HfIr3(110) deposited on RbAu(110) by r2SCAN+rVV10 -> shortest film–substrate distance 2.65 Å, interface dipole Δ 2.28 eV